Calculated properties

- PrPd₂Ag₇ (space group #123): DFT (r2SCAN) phonon-limited electrical resistivity at 300 K in the lowest-resistivity direction 7.34 μΩ·cm, resistivity anisotropy ρ<sub>max</sub>/ρ<sub>min</sub> 2.24, r2SCAN electron-phonon resistivity at 77 K in the Ziman approximation 1.78 μΩ·cm, phonon-limited (1/ρ)(dρ/dT) at T = 300 K from r2SCAN 0.347 % per K, electron transport lifetime τ<sub>tr</sub> at 300 K (Drude model, r2SCAN) 24.2 fs, Drude plasma frequency calculated with r2SCAN 4.74 eV
- SrAgH (space group Cmcm, #63): DFT (PBEsol) phonon-limited electrical resistivity at 300 K in the lowest-resistivity direction 38.14 μΩ·cm, resistivity anisotropy ρ<sub>max</sub>/ρ<sub>min</sub> 1.35, phonon contribution to the electrical resistivity at 77 K (Ziman formula) 8.37 μΩ·cm, relative temperature coefficient of the electron-phonon resistivity, d(ln ρ)/dT, at 300 K 0.40 % per K, Drude scattering time τ at 300 K 12.0 fs, DFT-PBEsol intraband plasma frequency 3.10 eV
- KNa<sub>2</sub>S (space group P-3m1, #164): DFT (PBEsol) phonon-limited electrical resistivity at 300 K in the lowest-resistivity direction 11.61 μΩ·cm, resistivity anisotropy ρ<sub>max</sub>/ρ<sub>min</sub> 186.79, phonon contribution to the electrical resistivity at 77 K (Ziman formula) 3.37 μΩ·cm, relative temperature coefficient of the electron-phonon resistivity, d(ln ρ)/dT, at 300 K 0.35 % per K, Drude scattering time τ at 300 K 48.0 fs, DFT-PBEsol intraband plasma frequency 2.42 eV
- Tc<sub>3</sub>N (space group P-6m2, #187): DFT (PBEsol) phonon-limited electrical resistivity at 300 K in the lowest-resistivity direction 11.55 μΩ·cm, resistivity anisotropy ρ<sub>max</sub>/ρ<sub>min</sub> 1.57, resistivity of a square wire of width 8 nm at 300 K 14.9 μΩ·cm
- LaI<sub>2</sub> (space group I4/mmm, #139): DFT (r2SCAN) phonon-limited electrical resistivity at 300 K in the lowest-resistivity direction 44.84 μΩ·cm
- NaZn4SnAs2 (space group R-3m): DFT (PBEsol) phonon-limited electrical resistivity at 300 K in the lowest-resistivity direction 28.02 μΩ·cm, resistivity anisotropy ρ<sub>max</sub>/ρ<sub>min</sub> 62.68, phonon contribution to the electrical resistivity at 77 K (Ziman formula) 9.43 μΩ·cm, relative temperature coefficient of the electron-phonon resistivity, d(ln ρ)/dT, at 300 K 0.34 % per K, Drude scattering time τ at 300 K 7.5 fs, DFT-PBEsol intraband plasma frequency 3.94 eV
- Pt<sub>2</sub>CdZn (space group P4/mmm, #123): DFT (PBEsol) phonon-limited electrical resistivity at 300 K in the lowest-resistivity direction 3.41 μΩ·cm, resistivity anisotropy ρ<sub>max</sub>/ρ<sub>min</sub> 1.70, phonon contribution to the electrical resistivity at 77 K (Ziman formula) 0.95 μΩ·cm, relative temperature coefficient of the electron-phonon resistivity, d(ln ρ)/dT, at 300 K 0.35 % per K, Drude scattering time τ at 300 K 24.4 fs, DFT-PBEsol intraband plasma frequency 6.53 eV
- Ni<sub>3</sub>SnBiS<sub>2</sub> (space group R-3m, #166): DFT (PBEsol) phonon-limited electrical resistivity at 300 K in the lowest-resistivity direction 16.98 μΩ·cm, resistivity anisotropy ρ<sub>max</sub>/ρ<sub>min</sub> 1.08, phonon contribution to the electrical resistivity at 77 K (Ziman formula) 3.27 μΩ·cm, relative temperature coefficient of the electron-phonon resistivity, d(ln ρ)/dT, at 300 K 0.36 % per K, Drude scattering time τ at 300 K 16.4 fs, DFT-PBEsol intraband plasma frequency 4.09 eV
- SrNi<sub>2</sub>GeSi (space group I4mm, #107): DFT (PBEsol) phonon-limited electrical resistivity at 300 K in the lowest-resistivity direction 25.03 μΩ·cm, resistivity anisotropy ρ<sub>max</sub>/ρ<sub>min</sub> 1.06, phonon contribution to the electrical resistivity at 77 K (Ziman formula) 4.97 μΩ·cm, relative temperature coefficient of the electron-phonon resistivity, d(ln ρ)/dT, at 300 K 0.35 % per K, Drude scattering time τ at 300 K 6.9 fs, DFT-PBEsol intraband plasma frequency 5.22 eV
- Co3Ge2Si (space group P-62m): DFT (PBEsol) phonon-limited electrical resistivity at 300 K in the lowest-resistivity direction 1.98 μΩ·cm, resistivity anisotropy ρ<sub>max</sub>/ρ<sub>min</sub> 25.90, resistivity of a square wire of width 8 nm at 300 K 3.5 μΩ·cm